Simulation summary

RhNi4CuAl6 in Amm2, Va(Ni)[0] (site 4 of 4), 24 atoms/cell / r2SCAN meta-GGA / mean outward displacement of first-shell atoms from the defect site -0.042 Å / max. displacement of host atoms 0.046 Å
Sc2IrNi3 in R-3m, Va(Ni)[0], 24 atoms/cell / r2SCAN meta-GGA / mean outward displacement of first-shell atoms from the defect site -0.013 Å / max. displacement of host atoms 0.048 Å
CrAu12Ag3 in P4/mmm, Va(Ag)[0] (site 2 of 2), 32 atoms/cell / GGA-PBEsol / mean outward displacement of first-shell atoms from the defect site -0.047 Å / max. displacement of host atoms 0.074 Å
Pb7STe6 in P-1, Va(Pb)[0] (site 2 of 4), 28 atoms/cell / r2SCAN meta-GGA / mean outward displacement of first-shell atoms from the defect site -0.023 Å / max. displacement of host atoms 0.208 Å
FePt3Ni2 in Cmmm, Ni(Fe)[0], 36 atoms/cell / r2SCAN meta-GGA / mean outward displacement of first-shell atoms from the defect site -0.006 Å / max. displacement of host atoms 0.071 Å
Ba2Au5Ge3 in P-4m2, Au(Ge)[0] (4-fold site), 30 atoms/cell / r2SCAN meta-GGA / mean outward displacement of first-shell atoms from the defect site -0.013 Å / max. displacement of host atoms 0.133 Å
MnZnFe4O8 in F-43m, Va(O)[0] (next to 3 Fe and 1 Zn), 28 atoms/cell / GGA-PBEsol / mean outward displacement of first-shell atoms from the defect site -0.213 Å / max. displacement of host atoms 0.506 Å
La9AlSn2 in P4/mmm, neutral Al-on-La antisite (site 1 of 4), 24-atom cell / r2SCAN meta-GGA / mean outward displacement of first-shell atoms from the defect site -0.169 Å / max. displacement of host atoms 0.253 Å